Simulation summary

- ordered Cd0.5Hg0.5S0.25Te0.75 (space group P3m1, No. 156), (0001) plane strained biaxially by +1%: SevenNet-0 (machine-learned potential) energy relative to the unstrained cell 1.091 meV/atom, mean in-plane stress, positive in tension 0.512 GPa
- ScGeBiTe4, sheet: vdW-DF2 hole mass (harmonic mean over directions) 0.636 m_e
- Cu5Mo (space group P-62m, No. 189): MS-B86bl computed band gap 0.0 eV
- ZnCaAs (space group C2/m, No. 12): r²SCAN computed smallest direct gap 1.043 eV